{"formula": "LaCo₂GeSi", "sg": "I4mm", "xc": "PBEsol", "E_f [eV per atom]": -0.62}
{"formula": "Sr2TiSnO6", "sg": "P4/mbm", "xc": "PBE", "E_f [eV per atom]": -2.68}
{"formula": "RbAgF₃", "sg": "Pm3̄m", "case": "relaxed from Cmmm", "xc": "PBE+D3(BJ)", "remark": "doubtful: it includes the strain energy of another functional's geometry", "E_f [eV per atom]": -1.88}
{"formula": "rock-salt LaAs", "sg": "Fm-3m", "xc": "r2SCAN", "remark": "doubtful: it includes the strain energy of another functional's geometry", "E_f [eV per atom]": -1.86, "measured": "formation enthalpy = -73 kcal/mol (NaCl structure)"}
{"formula": "MgMnC₂O₆", "sg": "R3̄", "xc": "r2SCAN+rVV10", "remark": "doubtful: it includes the strain energy of another functional's geometry", "E_f [eV per atom]": -2.04}
{"formula": "14H-SiC", "sg": "P3m1", "xc": "PBEsol", "E_f [eV per atom]": -0.27, "measured": "SiC (phase not stated): formation enthalpy = -15 kcal/mol (298 K)"}
{"formula": "Al₃B₅Sb₈", "sg": "Imm2", "xc": "LDA", "E_f [eV per atom]": 0.60}
{"formula": "SnGe₃Se₃Te", "sg": "Pm", "xc": "rev-vdW-DF2", "E_f [eV per atom]": -0.24}
{"formula": "In2Ga3Sb5", "sg": "I-4m2", "xc": "PET-OMat-S+D3(BJ) (machine-learned potential)", "E_f [eV per atom]": -0.05}
{"formula": "InGaAlAs₃", "sg": "P3m1", "xc": "PW91", "E_f [eV per atom]": -0.37}
{"formula": "HfTi₂O₆", "sg": "C2", "xc": "rev-vdW-DF2", "remark": "doubtful: it includes the strain energy of another functional's geometry", "E_f [eV per atom]": -3.21}
{"formula": "WMo₃Se₈", "sg": "Pmm2", "xc": "PBE", "remark": "doubtful: it includes the strain energy of another functional's geometry", "E_f [eV per atom]": -0.64}
{"formula": "PtCu", "sg": "Pm3̄m", "xc": "PET-OMat-S (machine-learned potential)", "E_f [eV per atom]": -0.10}
{"formula": "Cu₂PbGeSe₄", "sg": "I4̄", "xc": "PET-OMat-S (machine-learned potential)", "E_f [eV per atom]": -0.22}
{"formula": "TaMoO₄", "sg": "P2₁/c", "xc": "vdW-DF-cx", "remark": "doubtful: it includes the strain energy of another functional's geometry", "E_f [eV per atom]": -2.41}
{"formula": "Ru₂MnPt₃Ni₂", "sg": "Cmmm", "xc": "PET-OMat-S (machine-learned potential)", "E_f [eV per atom]": 0.00}